First-principles data

Calculations on Ga₂AlN₃ (Imm2, No. 44) with GGA-PBEsol yield a mean electron mass of 0.21 m_e.

Calculations on GaBNP (P3m1, No. 156) with GGA-PBE yield a mean electron mass of 0.24 m_e.

With optB86b-vdW, we obtain for Zn2STe (P-4m2) a mean electron mass of 0.13 m_e.

With WC, we obtain for cubic potassium bismuthide (at the lattice parameters of K₃Sb) a mean electron mass of 0.07 m_e.

With optB88-vdW, we obtain for B2NP (P-4m2) a mean electron mass of 0.34 m_e.

Calculations on griceite (lithium fluoride) (at 12 gigapascals) with LDA yield a mean electron mass of 1.02 m_e.

With GGA-PBE, we obtain for BaCu₂Se₂ (I4/mmm, No. 139) (-1.5% (001) biaxial strain, out-of-plane dimension fixed) a mean electron mass of 0.18 m_e.

Calculations on InB₂N₂P (P3m1, No. 156) with LDA yield a mean electron mass of 0.27 m_e.

With LDA, we obtain for GaAl₂P₂As (P3m1, No. 156) a mean electron mass of 0.33 m_e.

With GGA-PBEsol, we obtain for NaCl-type calcium telluride (at 0.5 gigapascals) a mean electron mass of 0.32 m_e.

Calculations on K2AgBiCl6 (Fm-3m) with GGA-PBEsol yield a mean electron mass of 0.37 m_e.

With AM05, we obtain for CuAu-ordered GaAlAs2 (P-4m2) (+0.8% uniaxial strain along [001]) (remark: doubtful) a mean electron mass of 0.08 m_e.